Computed values

1. Ba2OPbSr (P4/mmm), +3.6% biaxial (001) strain at constant perpendicular cell length: PBE (remark: without LO-TO splitting) highest optical phonon frequency at Γ 164 1/cm
2. MgTe4Zn3 (Pmm2): PBE (remark: without LO-TO splitting) highest optical phonon frequency at Γ 260 1/cm
3. KO6ScZr2 (P4/mmm): SevenNet-l3i5 (machine-learned potential) (remark: without LO-TO splitting) highest optical phonon frequency at Γ 814 1/cm
4. Cu4BN2Cl (P4/mmm): PBEsol (remark: without LO-TO splitting) highest optical phonon frequency at Γ 1372 1/cm